Simulation summary

TaZn3 (space group I4/mmm); vdW-DF-cx; density of states within about 0.2 eV of the Fermi level 0.647 states/eV per atom
trigonal N3 Ti1 V1 Zr1 (space group P3m1), -4.5% biaxial strain in the (11-20) plane; WC; density of states within about 0.2 eV of the Fermi level 0.554 states/eV per atom
orthorhombic Au2 Mg3 Zn1 (space group Cmmm), -1% uniaxial strain along [010]; r²SCAN (remark: doubtful: the k-mesh, or the interpolation on it, may be too coarse); density of states within about 0.2 eV of the Fermi level 0.246 states/eV per atom
Au3In2 (space group P-3m1), +1.6% biaxial strain in the (10-10) plane; TM; density of states within about 0.2 eV of the Fermi level 0.284 states/eV per atom